Calculated properties

tetragonal Ti5Mo4Fe [P4/mmm]
functional: r2SCAN
formation energy: 0.0 eV per atom

Pb5S3SeTe [R3m]
functional: optB88-vdW
remark: doubtful: it includes the strain energy of another functional's geometry
formation energy: -0.7 eV per atom

cubic SrHfGe2O6 [F-43m]
functional: HSE06
formation energy: -2.3 eV per atom

tetragonal YCu2Ni2In [P-4m2]
functional: r2SCAN
formation energy: -0.3 eV per atom

tetragonal Cu3Ga2Sb [P4/mmm]
functional: LAK
remark: doubtful: it includes the strain energy of another functional's geometry
formation energy: 0.2 eV per atom

rhombohedral Mg4CuZnGa2 [R-3m]
functional: PET-OMat-S (machine-learned potential)
formation energy: -0.1 eV per atom

Mg2InN [R-3m]
functional: BEEF-vdW
formation energy: -0.4 eV per atom

monoclinic Cd4SnSTe2Se2 [C2/m]
functional: SevenNet-0 (machine-learned potential)
formation energy: -0.4 eV per atom

tetragonal Ru4PtGa5 [P4/mmm]
functional: SG4
formation energy: -0.4 eV per atom

LaSi3 [Pm-3m]
functional: GAM
formation energy: -0.2 eV per atom

Cs2CeCl6 [P-3m1]
functional: HSE06
formation energy: -2.2 eV per atom
expt.: Cs2CeCl6 (phase not stated): formation enthalpy = -2.2733 eV/atom (298 K)

monoclinic CoPt2Ni6 [C2/m]
functional: SevenNet-0 (machine-learned potential)
formation energy: 0.0 eV per atom

VTiAs2 [Pmc21]
functional: PBEsol
formation energy: -0.7 eV per atom

tetragonal HfMnGa [I4mm]
functional: RPA@PBEsol
remark: doubtful: it includes the strain energy of another functional's geometry
formation energy: -0.3 eV per atom

tetragonal V6Ga2C [P4/mmm]
functional: RPA@r2SCAN
formation energy: -0.3 eV per atom

cubic RhRu7 [Fm-3m]
functional: r2SCAN-L
remark: doubtful: it includes the strain energy of another functional's geometry
formation energy: 0.1 eV per atom

trigonal AlGeTe3 [P-31m]
functional: r2SCAN+rVV10
remark: doubtful: it includes the strain energy of another functional's geometry
formation energy: -0.3 eV per atom

orthorhombic Al2B2N3As [Imm2]
functional: r2SCAN
remark: doubtful: it includes the strain energy of another functional's geometry
formation energy: -0.5 eV per atom

trigonal Mo2Ta2S3Te5 [P3m1]
functional: r2SCAN+rVV10
formation energy: -0.6 eV per atom

cubic TaW2Al [Fm-3m]
functional: BEEF-vdW
formation energy: 0.1 eV per atom

trigonal FrKCuAuTe2 [P3m1]
functional: BEEF-vdW
formation energy: -0.6 eV per atom

tetragonal Gd2Li2In [P4/mbm]
functional: r2SCAN
formation energy: -0.2 eV per atom

tetragonal Al5SiTe4 [I4/m]
functional: PBEsol
formation energy: -0.2 eV per atom

AgCuIn2 [P-6m2]
functional: r2SCAN
formation energy: 0.1 eV per atom